Simulation summary

Calculations on Mg at an interstitial site in Ga$_2$SiTe (space group #122) with r2SCAN+rVV10 yield a voltage for inserting one magnesium atom of -0.73 V, a relaxation volume of one Mg interstitial of 23.2 Å3 and a net cell magnetic moment change ΔM for one added Mg atom of 0.00 μB.

Calculations on Mg at an interstitial site in strontium orthogermanate (space group #33) with DFT-r2SCAN yield a voltage for inserting one magnesium atom of -0.39 V, a relaxation volume of one Mg interstitial of 28.6 Å3 and a net cell magnetic moment change ΔM for one added Mg atom of 0.00 μB.